First-principles data

[r2SCAN+rVV10] film of hcp Lu(0001) on fcc Au(111): work of separation = 3.90 J/m², shortest distance across = 2.70 Å, contact potential = -1.63 eV
[r2SCAN+rVV10 with HSE06 band edges] I4/mmm Ca4Bi2O(001) on P41212 SiO2(001): valence offset (film less substrate) = 4.93 eV, conduction offset (film less substrate) = -1.70 eV